DFT results

fluorine-terminated m-HfO2(-111) with a F surface density of 18.3 nm⁻², etch step *HfF4 + HCl(g) → *HfF4-Cl + H (on 1 O) (HCl splitting its H-Cl bond), Hf site with initial d(Hf–O) = 1.96, 1.98, 2.22 Å and d(Hf–F) = 2.01, 2.05, 2.14, 2.34 Å, 1.31 nm² supercell | r²SCAN+rVV10 (remark: the surface is metastable, as it has a lower form) | length of the new Hf-Cl bond in the product: 2.46 Å